MnAu5 in Cmmm was studied in r2SCAN, where its net spin moment equals 0.76 μB per atom.
fcc nickel ((110)-plane biaxial strain: +0.5%) was studied in LDA, where its orbital moment of the most magnetic element equals 0.045 Bohr magnetons, its strain-induced change in total energy equals 0.676 meV per atom and its mean in-plane normal stress in the tension-positive convention equals 2.355 GPa.
rhombohedral Mg₂Hg₂S₃Se in R3m, no. 160 was studied in LDA, where its me* equals 0.06 m_0.
Within PBEsol, monoclinic SrP₃ in C2/m, no. 12 is found to have a volume per atom of 21.2 A^3/atom.